Computed values

NiCu5 (space group C2/m) / DFT-PBE / shortest interatomic distance 2.535 angstrom
monoclinic Sc3Ga2N5 (scandium gallium nitride) (space group C2/m, no. 12) / DFT (LDA) / shortest interatomic distance 2.049 angstrom
In2GaAl2P5 (space group Cm) / DFT-PBEsol / shortest interatomic distance 2.346 angstrom
monoclinic Pt2NiTe3 (platinum nickel telluride) (space group C2/m, no. 12), (100) slab, 8.3 Å film / DFT-PBEsol (remark: doubtful) / shortest interatomic distance 2.416 angstrom
MgV2O6 (space group C2/m) / DFT-PBE / shortest interatomic distance 1.640 angstrom
ZrTiO4 (space group C2/m) / DFT-PBE / shortest interatomic distance 1.940 angstrom
monoclinic NbVAs4 (niobium vanadium arsenide) (space group Cm, no. 8) / DFT-PBE / shortest interatomic distance 2.483 angstrom
InAlSb2 (space group Cm) / DFT-PBE / shortest interatomic distance 2.821 angstrom
Hg2ZnSSe2 (space group Cm) / DFT-PBE / shortest interatomic distance 2.346 angstrom
Mn2SiGe (space group P21) / DFT-PBE / shortest interatomic distance 2.298 angstrom
Sc3In2AlN6 (space group C2/m) / DFT-PBE / shortest interatomic distance 2.141 angstrom
theta-Al2O3 (space group C2/m, no. 12) / DFT (LDA) / shortest interatomic distance 1.751 angstrom
monoclinic Sr2PdZnSi6 (strontium palladium zinc silicide) (space group Cm, no. 8) / DFT-PBE / shortest interatomic distance 2.447 angstrom
monoclinic MgIn2 intermetallic (space group C2/m, no. 12) / DFT-PBEsol / shortest interatomic distance 3.174 angstrom
monoclinic TiNbGe2Si2 (space group C2, no. 5) / DFT-PBEsol / shortest interatomic distance 2.564 angstrom
monoclinic ZrS2 (zirconium sulfide) (space group P21/c, no. 14) / DFT-PBEsol / shortest interatomic distance 2.477 angstrom
monoclinic NiCu4 intermetallic (space group C2/m, no. 12) / DFT-PBE / shortest interatomic distance 2.524 angstrom
OsSbS (space group P21/c) / DFT-PBEsol / shortest interatomic distance 2.323 angstrom
tetragonal KO4Br(001) slab (space group I41/a, no. 88), 6.5 Å film / DFT-PBEsol (remark: doubtful) / shortest interatomic distance 1.650 angstrom
monoclinic Rh3Te4 (rhodium telluride) (space group C2/m, no. 12) / DFT-PBEsol / shortest interatomic distance 2.606 angstrom
monoclinic Zn6TeS2Se3 (space group C2, no. 5) / DFT-PBEsol / shortest interatomic distance 2.332 angstrom
monoclinic NbWGe2Si2 (space group C2/m, no. 12) / DFT-r2SCAN / shortest interatomic distance 2.650 angstrom
monoclinic GaAl3N4 (gallium aluminum nitride) (space group Cm, no. 8) / DFT-PBE / shortest interatomic distance 1.893 angstrom
AuAlS3 (space group Cc) / DFT-PBEsol / shortest interatomic distance 2.340 angstrom
HfZrO4 (space group P21/c) / DFT-PBE / shortest interatomic distance 2.091 angstrom
monoclinic AgCu2Sn intermetallic (space group P21/m, no. 11) / DFT (LDA) / shortest interatomic distance 2.528 angstrom
monoclinic Al5InAs6 (aluminum indium arsenide) (space group Cm, no. 8) / DFT-PBEsol / shortest interatomic distance 2.445 angstrom
monoclinic SiGeO4 (space group P21, no. 4) / DFT-r2SCAN / shortest interatomic distance 1.602 angstrom
Pt2SSe3 (space group Cm) / DFT-PBEsol / shortest interatomic distance 2.404 angstrom
monoclinic Ga3AlAs4 (gallium aluminum arsenide) (space group Cm, no. 8) / DFT (LDA) / shortest interatomic distance 2.431 angstrom
monoclinic TaP2 (tantalum phosphide) (space group C2/m, no. 12) / DFT-PBEsol / shortest interatomic distance 2.199 angstrom
BaSeS (space group Cc) / DFT-PBE / shortest interatomic distance 2.296 angstrom